Relaxed structures from a DFT study of these cases:
- the Mn-Mn pair (Mn on Ru's site) in Ru (P63/mmc); 96-site supercell
- Mn on Ru's site in Ru (P63/mmc); 96-site supercell

They can include metastable forms, forms that only their symmetry keeps from distorting, and reference structures, such as a clean host or a free molecule. Many lattices were held, and may come from another functional. Learned potentials proposed many of the starting structures, and made any amorphous part.

A supercell with Mn in place of Ru and Mn in place of Ru (2 Mn and 94 Ru atoms, net moment 3.4 μB), relaxed in r2SCAN:
96
Lattice="10.8325 0 0 -5.4162 9.3812 0 0 0 12.8055" pbc="T T T"
Mn 0.008 1.592 1.067
Ru 2.708 1.567 1.067
Ru 5.419 1.561 1.067
Ru 8.123 1.564 1.067
Ru -1.358 3.914 1.067
Ru 1.363 3.921 1.067
Ru 4.062 3.909 1.067
Ru 6.773 3.908 1.067
Ru 2.702 6.24 1.067
Ru -2.71 6.257 1.067
Ru -0.001 6.255 1.067
Ru 5.413 6.253 1.067
Ru -4.059 8.598 1.067
Ru -1.357 8.6 1.067
Ru 1.348 8.6 1.067
Mn 4.042 8.578 1.067
Ru 1.347 0.784 3.204
Ru 4.063 0.783 3.202
Ru 6.772 0.781 3.198
Ru 9.482 0.78 3.212
Ru 0.001 3.126 3.205
Ru 2.706 3.127 3.199
Ru 5.417 3.126 3.202
Ru 8.126 3.126 3.198
Ru -1.355 5.474 3.202
Ru 1.353 5.473 3.205
Ru 4.062 5.474 3.199
Ru 6.769 5.471 3.202
Ru -2.71 7.819 3.201
Ru -0.002 7.818 3.202
Ru 2.71 7.818 3.205
Ru 5.411 7.823 3.204
Ru 0.002 1.564 5.331
Ru 2.708 1.563 5.334
Ru 5.418 1.563 5.335
Ru 8.123 1.564 5.336
Ru -1.355 3.909 5.335
Ru 1.356 3.909 5.338
Ru 4.062 3.909 5.333
Ru 6.772 3.907 5.335
Ru -2.708 6.254 5.336
Ru 0 6.254 5.335
Ru 2.709 6.252 5.338
Ru 5.417 6.254 5.334
Ru -4.061 8.599 5.336
Ru -1.354 8.599 5.336
Ru 1.354 8.6 5.335
Ru 4.062 8.597 5.331
Ru 1.354 0.78 7.47
Ru 4.063 0.782 7.47
Ru 6.772 0.781 7.47
Ru 9.479 0.782 7.47
Ru 0 3.127 7.47
Ru 2.708 3.125 7.47
Ru 5.417 3.127 7.47
Ru 8.126 3.126 7.47
Ru -1.354 5.473 7.47
Ru 1.355 5.472 7.47
Ru 4.064 5.473 7.47
Ru 6.771 5.471 7.47
Ru -2.706 7.817 7.47
Ru 0 7.817 7.47
Ru 2.708 7.817 7.47
Ru 5.417 7.819 7.47
Ru 0.002 1.564 9.608
Ru 2.708 1.563 9.606
Ru 5.418 1.563 9.604
Ru 8.123 1.564 9.604
Ru -1.355 3.909 9.604
Ru 1.356 3.909 9.601
Ru 4.062 3.909 9.607
Ru 6.772 3.907 9.604
Ru -2.708 6.254 9.604
Ru 0 6.254 9.605
Ru 2.709 6.252 9.601
Ru 5.417 6.254 9.606
Ru -4.061 8.599 9.603
Ru -1.354 8.599 9.604
Ru 1.354 8.6 9.604
Ru 4.062 8.597 9.608
Ru 1.347 0.784 11.736
Ru 4.063 0.783 11.738
Ru 6.772 0.781 11.742
Ru 9.482 0.78 11.728
Ru 0.001 3.126 11.734
Ru 2.706 3.127 11.741
Ru 5.417 3.126 11.737
Ru 8.126 3.126 11.742
Ru -1.355 5.474 11.738
Ru 1.353 5.473 11.735
Ru 4.062 5.474 11.741
Ru 6.769 5.471 11.738
Ru -2.71 7.819 11.738
Ru -0.002 7.818 11.738
Ru 2.71 7.818 11.734
Ru 5.411 7.823 11.736

A supercell with Mn in place of Ru and Mn in place of Ru (2 Mn and 94 Ru atoms, net moment 4.1 μB), relaxed in r2SCAN:
96
Lattice="10.8325 0 0 -5.4162 9.3812 0 0 0 12.8055" pbc="T T T"
Mn -0.025 1.578 1.1
Ru 2.702 1.564 1.073
Ru 5.414 1.562 1.067
Ru 8.117 1.566 1.069
Ru -1.359 3.914 1.069
Ru 1.359 3.912 1.064
Ru 4.059 3.908 1.068
Ru 6.772 3.908 1.068
Ru -2.708 6.257 1.067
Ru -0.001 6.254 1.068
Ru 2.706 6.255 1.067
Ru 5.416 6.257 1.068
Ru -4.066 8.604 1.073
Ru -1.358 8.602 1.064
Ru 1.354 8.6 1.068
Ru 4.062 8.593 1.064
Ru 1.349 0.785 3.211
Ru 4.062 0.782 3.202
Ru 6.768 0.783 3.205
Ru 9.477 0.781 3.212
Ru -0.001 3.129 3.212
Ru 2.704 3.127 3.196
Ru 5.415 3.127 3.201
Ru 8.125 3.127 3.198
Ru -1.356 5.473 3.205
Ru 1.355 5.472 3.202
Ru 4.061 5.473 3.204
Ru 6.77 5.473 3.201
Ru -2.709 7.818 3.202
Ru -0.002 7.819 3.2
Ru 2.709 7.818 3.202
Ru 5.414 7.821 3.196
Ru -0.001 1.564 5.332
Ru 2.71 1.565 5.338
Ru 5.416 1.564 5.336
Ru 8.122 1.565 5.338
Ru -1.357 3.911 5.338
Ru 1.356 3.909 5.342
Ru 4.062 3.909 5.333
Ru 6.771 3.908 5.335
Ru -2.708 6.254 5.336
Ru 0 6.254 5.335
Ru 2.708 6.254 5.337
Ru 5.416 6.255 5.333
Ru -4.062 8.597 5.338
Ru -1.355 8.6 5.333
Ru 1.354 8.599 5.335
Ru 4.063 8.598 5.342
Ru 1.355 0.781 7.474
Ru 4.065 0.78 7.468
Ru 6.77 0.781 7.469
Ru 9.477 0.78 7.468
Ru 0 3.129 7.468
Ru 2.707 3.128 7.464
Ru 5.416 3.127 7.47
Ru 8.126 3.126 7.473
Ru -1.354 5.473 7.469
Ru 1.354 5.472 7.472
Ru 4.062 5.472 7.468
Ru 6.77 5.472 7.47
Ru -2.705 7.816 7.468
Ru -0.001 7.818 7.471
Ru 2.709 7.818 7.472
Ru 5.415 7.818 7.464
Ru 0.005 1.561 9.594
Ru 2.71 1.564 9.594
Ru 5.418 1.562 9.601
Ru 8.125 1.563 9.603
Ru -1.353 3.909 9.603
Ru 1.356 3.905 9.609
Ru 4.061 3.909 9.603
Ru 6.772 3.908 9.605
Ru -2.706 6.253 9.601
Ru 0 6.253 9.605
Ru 2.71 6.253 9.602
Ru 5.416 6.255 9.603
Ru -4.062 8.598 9.594
Ru -1.354 8.6 9.608
Ru 1.355 8.599 9.605
Ru 4.066 8.599 9.609
Mn 1.379 0.767 11.706
Ru 4.069 0.78 11.736
Ru 6.773 0.783 11.739
Ru 9.484 0.781 11.733
Ru 0.003 3.122 11.733
Ru 2.708 3.133 11.741
Ru 5.416 3.126 11.737
Ru 8.128 3.125 11.741
Ru -1.354 5.469 11.739
Ru 1.355 5.469 11.738
Ru 4.064 5.471 11.738
Ru 6.771 5.473 11.737
Ru -2.703 7.813 11.736
Ru -0.001 7.819 11.738
Ru 2.711 7.819 11.738
Ru 5.411 7.815 11.741

A supercell with Mn in place of Ru and Mn in place of Ru (2 Mn and 94 Ru atoms, net moment 2.9 μB), relaxed in r2SCAN:
96
Lattice="10.8325 0 0 -5.4162 9.3812 0 0 0 12.8055" pbc="T T T"
Mn -0.003 1.565 1.069
Ru 2.712 1.566 1.066
Ru 5.417 1.564 1.071
Ru 8.12 1.569 1.062
Ru -1.361 3.91 1.062
Ru 1.358 3.91 1.067
Ru 4.06 3.907 1.067
Ru 6.775 3.906 1.064
Ru -2.708 6.253 1.071
Ru -0.001 6.254 1.067
Ru 2.707 6.255 1.066
Ru 5.416 6.257 1.067
Ru -4.062 8.595 1.066
Ru -1.354 8.6 1.067
Ru 1.353 8.6 1.067
Ru 4.063 8.595 1.067
Ru 1.349 0.785 3.204
Ru 4.064 0.783 3.202
Ru 6.766 0.78 3.201
Ru 9.485 0.781 3.206
Ru 0.004 3.122 3.206
Ru 2.707 3.127 3.197
Ru 5.412 3.125 3.202
Mn 8.127 3.125 3.199
Ru -1.355 5.476 3.201
Ru 1.355 5.472 3.202
Ru 4.062 5.472 3.202
Ru 6.77 5.477 3.202
Ru -2.708 7.815 3.202
Ru 0.001 7.817 3.202
Ru 2.709 7.817 3.202
Ru 5.416 7.819 3.197
Ru -0.002 1.564 5.327
Ru 2.709 1.564 5.337
Ru 5.418 1.564 5.334
Ru 8.123 1.568 5.34
Ru -1.358 3.908 5.34
Ru 1.356 3.909 5.336
Ru 4.06 3.908 5.335
Ru 6.775 3.906 5.338
Ru -2.708 6.252 5.334
Ru 0 6.254 5.336
Ru 2.709 6.254 5.338
Ru 5.416 6.256 5.335
Ru -4.062 8.599 5.337
Ru -1.354 8.599 5.336
Ru 1.354 8.599 5.336
Ru 4.063 8.598 5.336
Ru 1.353 0.782 7.469
Ru 4.064 0.782 7.469
Ru 6.769 0.781 7.471
Ru 9.479 0.781 7.47
Ru 0 3.127 7.47
Ru 2.707 3.126 7.471
Ru 5.416 3.127 7.471
Ru 8.126 3.126 7.466
Ru -1.354 5.474 7.471
Ru 1.354 5.472 7.469
Ru 4.063 5.472 7.469
Ru 6.77 5.473 7.471
Ru -2.708 7.816 7.469
Ru 0 7.818 7.471
Ru 2.708 7.818 7.469
Ru 5.417 7.819 7.471
Ru -0.002 1.565 9.608
Ru 2.709 1.564 9.603
Ru 5.417 1.565 9.603
Ru 8.124 1.564 9.604
Ru -1.354 3.909 9.604
Ru 1.355 3.909 9.603
Ru 4.061 3.908 9.605
Ru 6.771 3.908 9.605
Ru -2.709 6.252 9.603
Ru 0 6.254 9.605
Ru 2.708 6.254 9.603
Ru 5.416 6.256 9.605
Ru -4.062 8.599 9.603
Ru -1.355 8.6 9.605
Ru 1.354 8.599 9.605
Ru 4.062 8.598 9.603
Ru 1.349 0.785 11.736
Ru 4.064 0.783 11.739
Ru 6.769 0.782 11.738
Ru 9.483 0.783 11.734
Ru 0.001 3.123 11.734
Ru 2.707 3.126 11.74
Ru 5.416 3.127 11.737
Ru 8.126 3.126 11.747
Ru -1.355 5.473 11.738
Ru 1.354 5.473 11.738
Ru 4.062 5.473 11.738
Ru 6.77 5.473 11.737
Ru -2.708 7.816 11.739
Ru -0.001 7.818 11.737
Ru 2.708 7.818 11.738
Ru 5.416 7.819 11.74

A supercell with Mn in place of Ru and Mn in place of Ru (2 Mn and 94 Ru atoms, net moment 2.8 μB), relaxed in r2SCAN:
96
Lattice="10.8325 0 0 -5.4162 9.3812 0 0 0 12.8055" pbc="T T T"
Mn 0 1.564 1.077
Ru 2.712 1.566 1.066
Ru 5.416 1.563 1.066
Ru 8.12 1.566 1.066
Ru -1.359 3.911 1.066
Ru 1.359 3.911 1.066
Ru 4.059 3.907 1.068
Ru 6.773 3.907 1.068
Ru -2.708 6.254 1.066
Ru 0 6.253 1.068
Ru 2.708 6.254 1.066
Ru 5.416 6.258 1.068
Ru -4.062 8.594 1.066
Ru -1.355 8.6 1.068
Ru 1.355 8.6 1.068
Ru 4.062 8.594 1.066
Ru 1.351 0.784 3.201
Ru 4.063 0.782 3.201
Ru 6.77 0.782 3.201
Ru 9.481 0.784 3.201
Ru 0 3.124 3.201
Ru 2.704 3.125 3.201
Ru 5.416 3.127 3.201
Ru 8.128 3.125 3.201
Ru -1.355 5.472 3.201
Ru 1.355 5.472 3.201
Ru 4.062 5.472 3.201
Ru 6.77 5.472 3.201
Ru -2.709 7.817 3.201
Ru 0 7.818 3.201
Ru 2.709 7.817 3.201
Ru 5.416 7.822 3.201
Mn 0 1.564 5.326
Ru 2.712 1.566 5.337
Ru 5.416 1.563 5.337
Ru 8.12 1.566 5.337
Ru -1.359 3.911 5.337
Ru 1.359 3.911 5.337
Ru 4.059 3.907 5.334
Ru 6.773 3.907 5.334
Ru -2.708 6.254 5.337
Ru 0 6.253 5.335
Ru 2.708 6.254 5.337
Ru 5.416 6.258 5.334
Ru -4.062 8.594 5.337
Ru -1.355 8.6 5.335
Ru 1.355 8.6 5.335
Ru 4.062 8.594 5.337
Ru 1.35 0.784 7.473
Ru 4.063 0.782 7.47
Ru 6.77 0.782 7.47
Ru 9.482 0.784 7.473
Ru 0 3.122 7.473
Ru 2.706 3.126 7.467
Ru 5.416 3.127 7.47
Ru 8.127 3.126 7.467
Ru -1.355 5.473 7.47
Ru 1.355 5.473 7.47
Ru 4.062 5.472 7.47
Ru 6.77 5.472 7.47
Ru -2.708 7.817 7.47
Ru 0 7.818 7.47
Ru 2.708 7.817 7.47
Ru 5.416 7.82 7.467
Ru 0 1.564 9.604
Ru 2.709 1.564 9.604
Ru 5.416 1.564 9.604
Ru 8.123 1.564 9.604
Ru -1.355 3.909 9.604
Ru 1.355 3.909 9.604
Ru 4.06 3.908 9.604
Ru 6.772 3.908 9.604
Ru -2.709 6.254 9.604
Ru 0 6.254 9.604
Ru 2.709 6.254 9.604
Ru 5.416 6.256 9.604
Ru -4.062 8.598 9.604
Ru -1.354 8.6 9.604
Ru 1.354 8.6 9.604
Ru 4.062 8.598 9.604
Ru 1.35 0.784 11.735
Ru 4.063 0.782 11.738
Ru 6.77 0.782 11.738
Ru 9.482 0.784 11.735
Ru 0 3.122 11.735
Ru 2.706 3.126 11.741
Ru 5.416 3.127 11.738
Ru 8.127 3.126 11.741
Ru -1.355 5.473 11.738
Ru 1.355 5.473 11.738
Ru 4.062 5.472 11.738
Ru 6.77 5.472 11.738
Ru -2.708 7.817 11.738
Ru 0 7.818 11.738
Ru 2.708 7.817 11.738
Ru 5.416 7.82 11.741

A supercell with Mn in place of Ru and Mn in place of Ru (2 Mn and 94 Ru atoms, net moment 3.2 μB), relaxed in r2SCAN:
96
Lattice="10.8325 0 0 -5.4162 9.3812 0 0 0 12.8055" pbc="T T T"
Mn 0.002 1.563 1.067
Ru 2.707 1.572 1.067
Ru 5.42 1.565 1.067
Ru 8.118 1.565 1.067
Ru -1.358 3.913 1.067
Ru 1.36 3.912 1.067
Ru 4.06 3.908 1.067
Ru 6.772 3.908 1.067
Ru -2.708 6.25 1.067
Ru 0 6.248 1.067
Ru 2.707 6.255 1.067
Ru 5.416 6.256 1.067
Ru -4.07 8.596 1.067
Mn -1.351 8.597 1.067
Ru 1.359 8.602 1.067
Ru 4.062 8.593 1.067
Ru 1.352 0.783 3.2
Ru 4.063 0.778 3.205
Ru 6.768 0.781 3.198
Ru 9.482 0.784 3.206
Ru 0 3.123 3.206
Ru 2.706 3.127 3.198
Ru 5.417 3.128 3.203
Ru 8.126 3.126 3.198
Ru -1.355 5.474 3.198
Ru 1.355 5.472 3.202
Ru 4.062 5.472 3.203
Ru 6.77 5.471 3.203
Ru -2.704 7.819 3.205
Ru -0.004 7.82 3.205
Ru 2.709 7.817 3.202
Ru 5.415 7.819 3.198
Ru 0.001 1.563 5.329
Ru 2.708 1.564 5.336
Ru 5.417 1.564 5.337
Ru 8.122 1.564 5.335
Ru -1.355 3.911 5.335
Ru 1.355 3.909 5.337
Ru 4.061 3.908 5.334
Ru 6.772 3.908 5.336
Ru -2.708 6.253 5.337
Ru 0 6.253 5.335
Ru 2.708 6.254 5.337
Ru 5.417 6.256 5.334
Ru -4.063 8.599 5.336
Ru -1.354 8.6 5.33
Ru 1.355 8.6 5.335
Ru 4.062 8.599 5.337
Ru 1.356 0.781 7.47
Ru 4.063 0.782 7.47
Ru 6.769 0.781 7.47
Ru 9.478 0.782 7.47
Ru 0 3.127 7.47
Ru 2.706 3.126 7.47
Ru 5.417 3.127 7.47
Ru 8.126 3.126 7.47
Ru -1.354 5.474 7.47
Ru 1.355 5.472 7.47
Ru 4.063 5.472 7.47
Ru 6.77 5.472 7.47
Ru -2.708 7.817 7.47
Ru 0 7.818 7.47
Ru 2.708 7.817 7.47
Ru 5.416 7.82 7.47
Ru 0.001 1.563 9.611
Ru 2.708 1.564 9.604
Ru 5.417 1.564 9.603
Ru 8.122 1.564 9.605
Ru -1.355 3.911 9.605
Ru 1.355 3.909 9.602
Ru 4.061 3.908 9.606
Ru 6.772 3.908 9.604
Ru -2.708 6.253 9.603
Ru 0 6.253 9.605
Ru 2.708 6.254 9.603
Ru 5.417 6.256 9.606
Ru -4.063 8.599 9.604
Ru -1.354 8.6 9.61
Ru 1.355 8.6 9.605
Ru 4.062 8.599 9.602
Ru 1.352 0.783 11.74
Ru 4.063 0.778 11.735
Ru 6.768 0.781 11.742
Ru 9.482 0.784 11.734
Ru 0 3.123 11.734
Ru 2.706 3.127 11.742
Ru 5.417 3.128 11.737
Ru 8.126 3.126 11.741
Ru -1.355 5.474 11.742
Ru 1.355 5.472 11.738
Ru 4.062 5.472 11.736
Ru 6.77 5.471 11.737
Ru -2.704 7.819 11.735
Ru -0.004 7.82 11.735
Ru 2.709 7.817 11.738
Ru 5.415 7.819 11.742

A supercell with Mn in place of Ru and Mn in place of Ru (2 Mn and 94 Ru atoms, net moment 3.5 μB), relaxed in r2SCAN:
96
Lattice="10.8325 0 0 -5.4162 9.3812 0 0 0 12.8055" pbc="T T T"
Mn -0.002 1.569 1.068
Ru 2.71 1.565 1.068
Ru 5.417 1.562 1.068
Ru 8.118 1.565 1.067
Ru -1.359 3.911 1.068
Ru 1.359 3.912 1.066
Ru 4.061 3.909 1.069
Ru 6.772 3.907 1.066
Ru -2.708 6.255 1.068
Ru 0 6.254 1.068
Ru 2.708 6.254 1.066
Ru 5.416 6.255 1.067
Ru -4.061 8.595 1.067
Ru -1.354 8.599 1.066
Ru 1.354 8.6 1.066
Ru 4.062 8.593 1.07
Ru 1.348 0.783 3.21
Ru 4.063 0.782 3.201
Ru 6.771 0.781 3.205
Ru 9.485 0.778 3.201
Ru 0 3.124 3.205
Ru 2.706 3.126 3.197
Ru 5.416 3.127 3.201
Ru 8.125 3.127 3.197
Ru -1.355 5.473 3.201
Ru 1.354 5.472 3.201
Ru 4.062 5.475 3.206
Ru 6.77 5.471 3.202
Ru -2.709 7.818 3.201
Ru -0.001 7.818 3.202
Ru 2.711 7.819 3.198
Ru 5.412 7.822 3.193
Ru 0.005 1.567 5.333
Ru 2.707 1.563 5.336
Ru 5.418 1.563 5.337
Ru 8.12 1.568 5.336
Ru -1.355 3.909 5.336
Ru 1.354 3.909 5.337
Ru 4.061 3.91 5.334
Ru 6.772 3.909 5.334
Ru 2.708 6.248 5.337
Ru -2.708 6.254 5.337
Ru 0 6.254 5.335
Ru 5.416 6.252 5.334
Ru -4.058 8.601 5.336
Ru -1.355 8.599 5.335
Ru 1.35 8.602 5.335
Mn 4.057 8.598 5.335
Ru 1.353 0.781 7.466
Ru 4.063 0.782 7.47
Ru 6.772 0.781 7.466
Ru 9.478 0.777 7.474
Ru 0 3.128 7.471
Ru 2.706 3.126 7.471
Ru 5.416 3.127 7.47
Ru 8.125 3.127 7.47
Ru -1.354 5.473 7.471
Ru 1.354 5.472 7.47
Ru 4.063 5.474 7.466
Ru 6.77 5.472 7.47
Ru -2.707 7.818 7.47
Ru -0.001 7.818 7.47
Ru 2.713 7.819 7.472
Ru 5.412 7.821 7.475
Ru 0.001 1.564 9.61
Ru 2.708 1.563 9.602
Ru 5.418 1.563 9.602
Ru 8.123 1.564 9.604
Ru -1.355 3.909 9.603
Ru 1.355 3.909 9.605
Ru 4.062 3.909 9.604
Ru 6.771 3.908 9.607
Ru -2.708 6.254 9.602
Ru 0 6.254 9.604
Ru 2.709 6.253 9.604
Ru 5.417 6.254 9.606
Ru -4.061 8.599 9.604
Ru -1.354 8.6 9.606
Ru 1.354 8.6 9.605
Ru 4.062 8.598 9.598
Ru 1.349 0.784 11.733
Ru 4.063 0.783 11.738
Ru 6.771 0.781 11.738
Ru 9.482 0.784 11.734
Ru 0.001 3.122 11.736
Ru 2.707 3.126 11.742
Ru 5.416 3.127 11.738
Ru 8.126 3.126 11.742
Ru -1.355 5.473 11.738
Ru 1.354 5.472 11.738
Ru 4.062 5.474 11.738
Ru 6.77 5.472 11.738
Ru -2.708 7.817 11.738
Ru 0 7.818 11.738
Ru 2.707 7.817 11.737
Ru 5.417 7.819 11.742

A supercell with Mn in place of Ru and Mn in place of Ru (2 Mn and 94 Ru atoms), relaxed in r2SCAN:
96
Lattice="10.8325 0 0 -5.4162 9.3812 0 0 0 12.8055" pbc="T T T"
Mn 0 1.563 1.066
Ru 2.712 1.566 1.066
Ru 5.421 1.563 1.071
Ru 8.116 1.57 1.065
Ru -1.364 3.913 1.065
Ru 1.359 3.911 1.065
Ru 4.06 3.907 1.068
Ru 6.778 3.905 1.065
Ru -2.705 6.25 1.071
Ru 0.001 6.255 1.067
Ru 2.709 6.254 1.066
Ru 5.417 6.256 1.068
Ru -4.063 8.595 1.066
Ru -1.355 8.6 1.066
Ru 1.354 8.599 1.067
Ru 4.063 8.594 1.065
Ru 1.347 0.786 3.204
Ru 4.064 0.783 3.2
Ru 6.765 0.779 3.203
Ru 9.488 0.778 3.204
Ru 0.008 3.12 3.204
Ru 2.703 3.127 3.197
Ru 5.413 3.124 3.202
Mn 8.124 3.127 3.203
Ru -1.354 5.478 3.203
Ru 1.354 5.473 3.202
Ru 4.063 5.472 3.203
Ru 6.771 5.477 3.202
Ru -2.709 7.815 3.2
Ru -0.001 7.818 3.202
Ru 2.707 7.817 3.202
Ru 5.413 7.822 3.197
Ru -0.003 1.565 5.328
Ru 2.707 1.565 5.337
Ru 5.416 1.565 5.334
Ru 8.122 1.57 5.337
Ru -1.361 3.908 5.337
Ru 1.354 3.91 5.336
Ru 4.059 3.908 5.334
Ru 6.773 3.907 5.339
Ru -2.71 6.253 5.334
Ru -0.001 6.256 5.335
Ru 2.707 6.255 5.337
Ru 5.415 6.257 5.334
Ru -4.064 8.6 5.337
Ru -1.356 8.601 5.336
Ru 1.352 8.599 5.335
Ru 4.061 8.599 5.336
Ru 1.352 0.783 7.469
Ru 4.063 0.782 7.469
Ru 6.769 0.782 7.47
Ru 9.479 0.782 7.47
Ru 0 3.127 7.47
Ru 2.706 3.126 7.471
Ru 5.415 3.127 7.47
Ru 8.125 3.126 7.464
Ru -1.355 5.474 7.47
Ru 1.354 5.473 7.469
Ru 4.062 5.473 7.469
Ru 6.77 5.474 7.47
Ru -2.708 7.816 7.469
Ru -0.001 7.818 7.472
Ru 2.707 7.818 7.469
Ru 5.416 7.82 7.471
Ru -0.001 1.564 9.61
Ru 2.71 1.563 9.604
Ru 5.419 1.564 9.603
Ru 8.124 1.564 9.604
Ru -1.355 3.909 9.604
Ru 1.355 3.909 9.604
Ru 4.061 3.908 9.605
Ru 6.772 3.908 9.605
Ru -2.708 6.252 9.603
Ru 0.001 6.254 9.605
Ru 2.709 6.254 9.602
Ru 5.416 6.255 9.605
Ru -4.061 8.598 9.604
Ru -1.354 8.599 9.605
Ru 1.355 8.599 9.605
Ru 4.063 8.598 9.604
Ru 1.351 0.784 11.735
Ru 4.065 0.783 11.74
Ru 6.771 0.78 11.738
Ru 9.485 0.783 11.737
Ru 0.002 3.121 11.737
Ru 2.708 3.125 11.74
Ru 5.417 3.126 11.737
Ru 8.127 3.126 11.746
Ru -1.353 5.473 11.738
Ru 1.357 5.473 11.739
Ru 4.064 5.471 11.738
Ru 6.772 5.472 11.737
Ru -2.707 7.814 11.74
Ru 0.001 7.817 11.737
Ru 2.709 7.815 11.739
Ru 5.418 7.819 11.74

A supercell with Mn in place of Ru and Mn in place of Ru (2 Mn and 94 Ru atoms), relaxed in r2SCAN:
96
Lattice="10.8325 0 0 -5.4162 9.3812 0 0 0 12.8055" pbc="T T T"
Mn 0 1.564 1.059
Ru 2.712 1.567 1.068
Ru 5.416 1.563 1.067
Ru 8.121 1.567 1.068
Ru -1.359 3.91 1.068
Ru 1.359 3.91 1.068
Ru 4.059 3.907 1.068
Ru 6.773 3.907 1.068
Ru -2.708 6.254 1.067
Ru 0 6.254 1.068
Ru 2.708 6.254 1.067
Ru 5.416 6.257 1.068
Ru -4.063 8.595 1.068
Ru -1.354 8.599 1.068
Ru 1.354 8.599 1.068
Ru 4.063 8.595 1.068
Ru 1.331 0.795 3.201
Ru 4.064 0.781 3.201
Ru 6.768 0.781 3.201
Ru 9.502 0.795 3.201
Ru 0 3.1 3.201
Ru 2.707 3.126 3.201
Ru 5.416 3.128 3.201
Ru 8.126 3.126 3.201
Ru -1.355 5.474 3.201
Ru 1.355 5.474 3.201
Ru 4.063 5.472 3.201
Ru 6.77 5.472 3.201
Ru -2.707 7.816 3.201
Ru 0 7.818 3.201
Ru 2.707 7.816 3.201
Ru 5.416 7.819 3.201
Mn 0 1.564 5.344
Ru 2.712 1.567 5.335
Ru 5.416 1.563 5.336
Ru 8.121 1.567 5.335
Ru -1.359 3.91 5.335
Ru 1.359 3.91 5.335
Ru 4.059 3.907 5.335
Ru 6.773 3.907 5.335
Ru -2.708 6.254 5.336
Ru 0 6.254 5.335
Ru 2.708 6.254 5.336
Ru 5.416 6.257 5.335
Ru -4.063 8.595 5.335
Ru -1.354 8.599 5.335
Ru 1.354 8.599 5.335
Ru 4.063 8.595 5.335
Ru 1.35 0.784 7.473
Ru 4.064 0.782 7.47
Ru 6.769 0.782 7.47
Ru 9.483 0.784 7.473
Ru 0 3.122 7.473
Ru 2.705 3.125 7.467
Ru 5.416 3.127 7.47
Ru 8.127 3.125 7.467
Ru -1.355 5.473 7.47
Ru 1.355 5.473 7.47
Ru 4.062 5.473 7.47
Ru 6.771 5.473 7.47
Ru -2.708 7.816 7.47
Ru 0 7.818 7.471
Ru 2.708 7.816 7.47
Ru 5.416 7.821 7.467
Ru 0 1.564 9.604
Ru 2.71 1.565 9.604
Ru 5.416 1.564 9.604
Ru 8.122 1.565 9.604
Ru -1.357 3.91 9.604
Ru 1.357 3.91 9.604
Ru 4.06 3.908 9.604
Ru 6.772 3.908 9.604
Ru -2.708 6.254 9.604
Ru 0 6.254 9.604
Ru 2.708 6.254 9.604
Ru 5.416 6.256 9.604
Ru -4.063 8.597 9.604
Ru -1.354 8.599 9.604
Ru 1.354 8.599 9.604
Ru 4.063 8.597 9.604
Ru 1.35 0.784 11.735
Ru 4.064 0.782 11.738
Ru 6.769 0.782 11.738
Ru 9.483 0.784 11.735
Ru 0 3.122 11.735
Ru 2.705 3.125 11.741
Ru 5.416 3.127 11.738
Ru 8.127 3.125 11.741
Ru -1.355 5.473 11.738
Ru 1.355 5.473 11.738
Ru 4.062 5.473 11.738
Ru 6.771 5.473 11.738
Ru -2.708 7.816 11.738
Ru 0 7.818 11.738
Ru 2.708 7.816 11.738
Ru 5.416 7.821 11.741

A supercell with Mn in place of Ru and Mn in place of Ru (2 Mn and 94 Ru atoms), relaxed in r2SCAN:
96
Lattice="10.8325 0 0 -5.4162 9.3812 0 0 0 12.8055" pbc="T T T"
Mn -0.001 1.564 1.067
Ru 2.704 1.562 1.067
Ru 5.419 1.564 1.067
Ru 8.119 1.565 1.067
Ru -1.358 3.913 1.067
Ru 1.361 3.913 1.067
Ru 4.061 3.908 1.067
Ru 6.773 3.907 1.067
Ru 0.002 6.247 1.067
Ru -2.707 6.251 1.067
Ru 2.707 6.255 1.067
Ru 5.417 6.255 1.067
Ru -4.063 8.604 1.067
Mn -1.353 8.599 1.067
Ru 1.361 8.601 1.067
Ru 4.062 8.591 1.067
Ru 1.351 0.783 3.205
Ru 4.062 0.777 3.207
Ru 6.768 0.781 3.199
Ru 9.481 0.784 3.205
Ru 0 3.123 3.205
Ru 2.706 3.125 3.198
Ru 5.417 3.127 3.202
Ru 8.126 3.126 3.199
Ru -1.355 5.475 3.199
Ru 1.355 5.472 3.202
Ru 4.062 5.473 3.203
Ru 6.771 5.471 3.202
Ru -2.704 7.82 3.207
Ru -0.004 7.82 3.205
Ru 2.709 7.817 3.202
Ru 5.416 7.821 3.198
Ru 0.001 1.563 5.33
Ru 2.708 1.565 5.337
Ru 5.417 1.564 5.338
Ru 8.123 1.563 5.335
Ru -1.355 3.91 5.335
Ru 1.355 3.909 5.337
Ru 4.061 3.908 5.334
Ru 6.772 3.908 5.336
Ru -2.709 6.253 5.338
Ru 0 6.253 5.335
Ru 2.708 6.254 5.336
Ru 5.416 6.256 5.334
Ru -4.063 8.598 5.337
Ru -1.354 8.6 5.33
Ru 1.355 8.6 5.335
Ru 4.062 8.599 5.337
Ru 1.356 0.781 7.47
Ru 4.063 0.782 7.47
Ru 6.769 0.781 7.47
Ru 9.478 0.781 7.47
Ru 0 3.127 7.47
Ru 2.706 3.127 7.47
Ru 5.417 3.128 7.47
Ru 8.126 3.126 7.47
Ru -1.354 5.474 7.47
Ru 1.354 5.472 7.47
Ru 4.062 5.472 7.47
Ru 6.77 5.471 7.47
Ru -2.708 7.817 7.47
Ru 0.001 7.817 7.47
Ru 2.708 7.818 7.47
Ru 5.415 7.819 7.47
Ru 0.001 1.563 9.61
Ru 2.708 1.565 9.602
Ru 5.417 1.564 9.602
Ru 8.123 1.563 9.605
Ru -1.355 3.91 9.605
Ru 1.355 3.909 9.603
Ru 4.061 3.908 9.606
Ru 6.772 3.908 9.604
Ru -2.709 6.253 9.602
Ru 0 6.253 9.605
Ru 2.708 6.254 9.604
Ru 5.416 6.256 9.606
Ru -4.063 8.598 9.602
Ru -1.354 8.6 9.609
Ru 1.355 8.6 9.605
Ru 4.062 8.599 9.603
Ru 1.351 0.783 11.735
Ru 4.062 0.777 11.733
Ru 6.768 0.781 11.741
Ru 9.481 0.784 11.734
Ru 0 3.123 11.734
Ru 2.706 3.125 11.742
Ru 5.417 3.127 11.737
Ru 8.126 3.126 11.741
Ru -1.355 5.475 11.741
Ru 1.355 5.472 11.738
Ru 4.062 5.473 11.737
Ru 6.771 5.471 11.737
Ru -2.704 7.82 11.733
Ru -0.004 7.82 11.734
Ru 2.709 7.817 11.738
Ru 5.416 7.821 11.742
